Computed values

formula	symmetry	functional	best-axis power factor S²σ at optimal hole doping at 600 K for a relaxation time of 10 fs [μW/(cm K²)]	conductivity effective mass at an electron concentration of 10²⁰ cm⁻³ and 600 K [mₑ]	conductivity effective mass at a hole concentration of 10²⁰ cm⁻³ and 600 K [mₑ]	two-signed thermopower at 600 K [μV K⁻¹]	complexity factor (n-type, 10²⁰ carriers/cm³, 600 K)
Cu2ZnGeTe4	I-4	r2SCAN	12.9	0.36	0.49	0	1.6